- CoPt3Ni3 [Imm2]: r2SCAN-L near-Fermi-level density of states (DOS, window half-width ≈ 0.2 eV) 1.078 states/eV per atom, spin polarization around the Fermi energy -64.81 %, maximum site-projected spin moment 1.928 Bohr magnetons
- CuHgAlTe3 [Cm]: r2SCAN K_0 49 GPa
- MgGa2SnN4 [Pmm2]: PBEsol θ_D^el 524.6 K
- CsBiTe2 [R3m]: PBEsol elastic stiffness c33 48.64 GPa, elastic stiffness c44 16.89 GPa, ν_VRH 0.281, longitudinal sound speed in the polycrystalline material 2.689 km/s, polycrystalline transverse sound velocity 1.483 km/s, θ_D^el 144.3 K
- TiSnPtTe6 [Cm]: r2SCAN+rVV10 mean Te-site bond distance (CN = 3) 2.817 Å
- ordered Mg0.6Hg0.4S0.2Te0.8 [R3m], +3% [1-100] uniaxial strain: HSE06 unit-cell edge length a 4.584 Å, lattice parameter c 54.69 Å, density 5.200 g/cc, mean NN distance 2.730 Å, shortest Te nearest-neighbour distance 2.772 Å, longest Te–X distance (X = first-shell neighbor) 2.837 Å
- USn3 [P4/mmm]: r2SCAN near-Fermi-level density of states (DOS, window half-width ≈ 0.4 eV) 0.679 states/eV per atom, maximum site-projected spin moment 2.399 Bohr magnetons
- Ru2Ge3 [R-3c], +1% biaxial strain in the (10-10) plane, other dimensions held: HSE06 theoretical energy gap 0.9 eV; vs experiment: unstrained Ru2Ge3 (tetragonal high-temperature phase, P-4c2): band gap 0.34 eV (high-temperature phase, gap derived from resistivity, resistivity vs temperature)
- NaAu3ZrTe4 [P-42m]: r2SCAN+SOC effective mass of electrons 0.44 mₑ
- Mg2La2Sb2C [I4/mmm]: MACE-MPA-0 (machine-learned potential) lowest zone-centre optic mode frequency (negative when imaginary) 66.05 cm⁻¹
- LiAuBr2 [R-3m]: HSE06 theoretical E_g (direct) 4.183 eV, orientationally averaged effective hole mass (harmonic average) 1.210 mₑ
- V4AuAlC2 [P-6m2]: MACE-MPA-0 (machine-learned potential) elastic stiffness c44 76.16 GPa, ν_VRH 0.300, longitudinal sound speed in the polycrystalline material 6.206 km/s, polycrystalline transverse sound velocity 3.315 km/s, θ_D^el 476.1 K